Simulation summary

r2SCAN+D3(BJ) predicts that Si substituting for W in 2H-WSe2 in P63/mmc (1 in 8) has a substitutional energy of 3.88 eV. GGA-PBEsol predicts that an Y4RuCu3(110) slab in P4/mmm (9.6 Å film) has a DOS near E_F (about ±0.2 eV) of 0.849 states/eV per atom. r2SCAN meta-GGA gives a FeGaGe(010) slab in Fddd (8.5 Å film) a mean nearest-neighbour distance of 2.446 Å, a separation of the film's two opposite outermost atomic planes of 7.549 Å and a shortest nearest-neighbor distance of 2.411 Å. HSE06 hybrid DFT gives the (110) surface of IrCo4Al5 in P4/mmm (6.1 Å film) a work function Φ of 4.74 eV.